gaseous P(OEt)2⁻, singlet, anion of: diethoxophosphorus | ωB97X-D3(BJ) | shortest centre–ligand P–O bond distance: 1.718 Å | max. central atom-ligand distance d(P-O): 1.724 Å | O–P–O valence angle: 100 °